Calculated properties

| Crystal | Symmetry | Theory | Remark | Highest zone-center phonon frequency [cm⁻¹] |
|---|---|---|---|---|
| In₆AlAs₇ | I4̄m2, No. 119 | r²SCAN | without LO-TO splitting | 345 |